| Formula | Case | Theory | Remark | Result |
|---|---|---|---|---|
| polar o-phase (Pca21) HfO2 (011) film with 8 layers of metal ions and vacuum on both sides | polar axis c, with 1 × (3 O replaced by 2 N) on each face per 37 Å² cell | r²SCAN+rVV10 | not checked against measurements | effective coordination number in cation layer 7 (counted from the polarization's positive face) 6.3; effective coordination number in cation layer 8 (counted from the polarization's positive face) 4.8 |
| bare Mo(110) | C atom (in CH3; bonded to 3 H, and to 3 Mo of the surface) of reacted SiMe3(NMe2) (split into C4H12NSi (on Mo) and CH3 (on Mo)), coverage 0.89 per nm² | r²SCAN on r²SCAN+rVV10 geometries | other products may be lower | Bader charge of C (ground state) -0.61 e; Bader charge of C (with the core hole, counting its charge) -1.29 e; adsorbate's gain of Bader electrons with the core hole (which overstates the charge transfer) 0.65 |
| otherwise H-terminated Si(110) | reaction GeH3C4H9(g) → GeH2C4H9* + H* (dissociative adsorption) at two bonded surface atoms (bare Si and bare Si), 1.25 nm² cell | HSE06-D3(BJ)//r²SCAN+rVV10 | r2SCAN+rVV10 missed its lab check on barriers | activation barrier (from the adsorbed state) 0.58 eV; transition-state energy (relative to the separated reactants) -0.23 eV; overall barrier (largest rise from any state to a later one) 0.58 eV |
| gaseous Ga(CH2tBu)Cl2⁻ | doublet, anion of: dichloro(neopentyl)gallium | ωB97X-D3(BJ) | - | Hirshfeld charge on the Ga atom 0.14 e; Hirshfeld charge on the neopentyl ligand -0.32 e; Hirshfeld charge on each Cl atom -0.40 e; Hirshfeld spin population on the Ga atom 0.66; Hirshfeld spin population on the neopentyl ligand 0.18; Hirshfeld spin population on each Cl atom 0.08 |